Simulation summary

amorphous gallium-zinc oxide (1:5 Ga:Zn), Zn atom (bonded to 4 O; 4.00 Å from the defect) at an O vacancy holding one H (charge -1; as H on metal; the missing O was bonded to 4 Zn; nearest metals Zn at 1.9 Å, Zn at 2.0 Å, Zn at 2.1 Å, Zn at 2.2 Å and Zn at 3.4 Å) by DFT (r2SCAN) (remark: such values missed their lab check; a learned potential made the glass; it may ionize in a larger cell; metals trap two of the electrons, and in HSE06 such forms are almost never as stable as charge +1) => ⁶⁷Zn quadrupole coupling constant (C_Q) -22.4 MHz, electric field gradient asymmetry parameter 0.77
F on O's site in amorphous InGaZnO4, at an O site originally bonded to Zn at 1.96 Å, In at 2.03 Å, In at 2.08 Å, Fermi level at the conduction band minimum, against ½F2 and ½O2 by hybrid DFT (HSE06) (remark: a learned potential made the glass; not checked against measurements; one site in one model) => formation energy of the defect in the +1 charge state -0.93 eV
bare Pt(111), O atom (in C12H9Co2O6; bonded to C; O-C 1.17 Å; one of 4 alike) of reacted dicobalt hexacarbonyl tert-butylacetylene (split into C12H9Co2O6 (on Pt) and H (on Pt)), coverage 0.94 per nm² by RPBE ΔSCF on r2SCAN+rVV10 geometries (remark: not checked against measurements; other products may be lower) => ΔE$_{B}$(O 1s) + Φ(adsorbate-free surface), relative to gaseous Co2(CO)6(HC≡CtBu), O bonded to C -2.77 eV
aqueous hydrolysis by water of the Hf-O bond in the hafnium silicate cluster model Hf(OSiH$_{3}$)$_{2}$(OH)-OSiH$_{3}$, 3 further explicit waters, in pure water, hydrolysis by ωB97M-V/SMD//B3LYP-D4 (remark: this method missed its lab check; the change with temperature is unreliable; the metal has fewer neighbors than in many solids, so may react far more easily than its film; the metal may hold too few waters; ωB97M-V's barriers on metals are below measured ones; forms with a further bridge, which can be much lower, were left out) => Δ‡G at 80 °C (greatest increase from the reactants or any preceding local minimum) 61.5 kJ mol⁻¹, log10 of the Eyring rate constant per bond (s⁻¹) in pure water at 80 °C 3.8, Δ‡G at 160 °C (greatest increase from the reactants or any preceding local minimum) 63.6 kJ mol⁻¹, log10 of the Eyring rate constant per bond (s⁻¹) in pure water at 160 °C 5.3
α-cristobalite SiO2(101) with 4.9 single silanols per nm², reaction O-GaEt2* + H2O2 → O-GaEt(OOH)* + C2H6 (co-reactant's ligand exchange; following O-H* + GaEt3 → O-GaEt2* + C2H6; the grafted Ga is bonded to one O and one OH of the surface), 1.63 nm² cell by transition-state theory on RPBE//r2SCAN+rVV10 (remark: r2SCAN+rVV10 missed its lab check on barriers) => log10(k$_{f}$/s⁻¹) at 100 °C starting from the adsorbed pre-reaction complex -3.0, log10(k$_{f}$/s⁻¹) at 200 °C starting from the adsorbed pre-reaction complex 0.2, log10(k$_{f}$/s⁻¹) at 300 °C starting from the adsorbed pre-reaction complex 2.4, log10(k$_{f}$/s⁻¹) at 400 °C starting from the adsorbed pre-reaction complex 3.8
monoclinic zirconia [P2$_{1}$/c], $\mathrm{Y_{Zr}}$–$\mathrm{C_{O}}$ complex, charge 0, spin 1/2, on the O site with 3 Zr at a mean 2.09 Å, about C1 symmetry, nucleus: Zr with 6 O at 2.09 to 2.31 Å and 1 C at 2.25 Å, 2.25 Å from the atom with the most spin by DD-PBE0 on HSE06 geometries (remark: the isotropic part is numerically unsure by about 3 MHz; the isotropic part lacks core polarization) => ⁹¹Zr isotropic hyperfine coupling constant 11.2 MHz
the reaction ZrHCp2Cl* + H* → ZrCp2Cl* + H2* on Al-terminated D023-ZrAl3(110) by harmonic transition-state theory on RPBE//rev-vdW-DF2 => log10 of the forward rate constant in s⁻¹ at 200 °C, per site at unit coverages 0.9, log10 of the forward rate constant in s⁻¹ at 300 °C, per site at unit coverages 3.1, log10 of the forward rate constant in s⁻¹ at 400 °C, per site at unit coverages 4.6, log10 of the reverse rate coefficient in s⁻¹ per surface site at 300 °C, for unit coverages of the reacting species 4.5
c-silicon, $\mathrm{Mn_{i}}$–$\mathrm{Au_{Si}}$ complex, charge 0, spin 2, about Cs symmetry, nucleus: Au with 4 Si at 2.33 to 2.47 Å and 1 Mn at 2.54 Å, part of the defect, 2.54 Å from the atom with the most spin by r2SCAN on HSE06 geometries (remark: transition-metal guests' couplings missed their lab check; sensitive to the k-mesh; rough, as it's sensitive to the k-mesh; the orbital term is left out, and may be large) => isotropic hyperfine parameter a for ¹⁹⁷Au 9.27 MHz, ¹⁹⁷Au anisotropic hyperfine coupling b (A$_{∥}$ = a + 2b) -2.97 MHz
gas-phase reaction SiH$_{3}$N(CH$_{3}$)$_{2}$ + Ga(CH$_{3}$)$_{3}$ → SiH$_{2}$(CH$_{3}$)(N(CH$_{3}$)$_{2}$) + GaH(CH$_{3}$)$_{2}$ by transition-state theory with Eckart tunneling on ωB97M-V//ωB97X-D3(BJ) (remark: not checked against measurements) => log10 of the high-pressure-limit rate constant (cm³ molecule⁻¹ s⁻¹) at 100 °C -27.4, log10 of the high-pressure-limit rate constant (cm³ molecule⁻¹ s⁻¹) at 200 °C -24.9, log10 of the high-pressure-limit rate constant (cm³ molecule⁻¹ s⁻¹) at 300 °C -23.3, log10 of the high-pressure-limit rate constant (cm³ molecule⁻¹ s⁻¹) at 400 °C -22.2
BN (boron nitride) [F-43m], boron recoil atom, bonded to 4 N, 184-atom cell at 0 K, kicked about 3° off [111], 3° from pointing at a bonded neighbour, on a line that passes 0.1 Å from the N atom 1.6 Å ahead by r2SCAN molecular dynamics => maximum excursion d$_{max}$ of the primary knock-on atom (PKA) following a recoil of 11.9 eV 0.66 Å, maximum excursion d$_{max}$ of the primary knock-on atom (PKA) following a recoil of 17.2 eV 0.80 Å, maximum excursion d$_{max}$ of the primary knock-on atom (PKA) following a recoil of 24.8 eV 0.92 Å, maximum excursion d$_{max}$ of the primary knock-on atom (PKA) following a recoil of 29.7 eV 0.95 Å, maximum excursion d$_{max}$ of the primary knock-on atom (PKA) following a recoil of 35.7 eV 0.88 Å, maximum excursion d$_{max}$ of the primary knock-on atom (PKA) following a recoil of 39.1 eV 0.84 Å
elementary step H$_{2}$* → 2 H* on the Al/Ir-terminated (110) surface of IrAl bearing 8.8 preadsorbed Cl per nm², 1.02 nm² cell by r2SCAN+rVV10//rev-vdW-DF2 (remark: the same calculation in rev-vdW-DF2 missed its lab check on clean surfaces' barriers; the barrier may be too low, as DFT didn't follow the whole path) => barrier height from the adsorbed reactant to the transition state 1.44 eV, apparent activation energy relative to the gas-phase reactant 1.39 eV
clean (0001) surface of hexagonal La$_{2}$O$_{3}$, Ru atom (bonded to 4 O, and to O of the surface) of intact adsorbed RuO4, coverage 0.83 per nm² by HSE06 ΔSCF on r2SCAN+rVV10 geometries (remark: not checked against measurements; a little less sure, as it converged slowly; less sure for a transition metal in a compound) => Ru 3d5/2 core-level shift with respect to Ru bound to 4 O atoms in gaseous RuO$_{4}$ -4.01 eV
m-hafnium oxide, $\mathrm{Zr_{Hf}}$–$\mathrm{Zr_{Hf}}$ complex, net spin 0 μB at charge 0 and 1 μB at charge -1 by hybrid DFT (HSE06) (remark: from an extrapolated curve; such barriers missed their lab check, and real ones can be far lower) => classical activation energy for electron capture at charge 0, from the CC diagram 0.10 eV, Marcus-theory energy barrier to electron capture, initial charge 0 0.11 eV
Si$_{40}$O$_{40}$N$_{18}$C$_{10}$H$_{14}$ model of amorphous SiOCN with 11 at.% hydrogen, reaction Si-O + HCl → Si-Cl + H-O of one molecule with one Si-O bond, at one 1.62 Å bond picked for a low transition state, with the attacked Si bonded to 3 O and 1 N, and the leaving O to 2 Si at an angle of 111° to the bond by r2SCAN on r2SCAN+rVV10 geometries (remark: barely checked against measurements; the glass is a bond-switching model; probably about 0.2 eV too low, to judge by coupled cluster on molecules; the attacked bond doesn't fully break) => E(TS) − E(free molecule) − E(empty glass) 0.82 eV, E$_{a}$ (from the molecule's lowest state next to the bond) 0.94 eV
the gas-phase dissociative electron attachment e⁻ + GeCl2(PMe3) → GeCl2⁻ + PMe3 by CCSD(T)//ωB97X-D3(BJ) (remark: not checked against measurements) => thermochemical onset at 0 K -0.34 eV
gas-phase reaction Ru(CO)4(NCMe) → Ru(CO)4 + MeCN, NCMe: acetonitrile by a collision-limit estimate on PBE0-D3(BJ) (remark: not checked against measurements) => common logarithm of an upper bound on the high-pressure-limit rate constant in s⁻¹ at 200 °C 8.7, common logarithm of an upper bound on the high-pressure-limit rate constant in s⁻¹ at 300 °C 10.4